Simulation summary

wurtzite aluminum nitride by PBEsol -> elastic Debye temperature θD 917.5 K; vs observed: Debye temperature = 1150 K (wurtzite)
hexagonal close-packed ruthenium metal, P = 4.5 GPa by LDA -> elastic Debye temperature θD 591.8 K; vs observed: Ru (hexagonal, P63/mmc) at ambient pressure: Debye temperature = 600 K
ScAlP₂ in P4̄m2, #115 by PBEsol -> elastic Debye temperature θD 244.0 K
ScAlN₂ in C2/m, #12 by PET-OMAD-S (machine-learned potential) -> elastic Debye temperature θD 701.5 K
HfNbC2 in P4/nmm, 2 + 2 superlattice by PBEsol -> elastic Debye temperature θD 640.7 K
CsLiF₂ in P4/mmm, #123 by PBEsol -> elastic Debye temperature θD 240.1 K
ScPt in R-3m by PBEsol -> elastic Debye temperature θD 254.3 K; vs observed: ScPt (CsCl type, Pm-3m): Debye temperature = 227 K (calorimetric, extrapolated to 0 K)
hcp titanium, P = 5 GPa by PBEsol -> elastic Debye temperature θD 404.4 K; vs observed: Ti (P63/mmc) at ambient pressure: Debye temperature = 420 K (low-temperature value)
PdCuSn₂ in P3̄m1, #164 by PBEsol -> elastic Debye temperature θD 249.0 K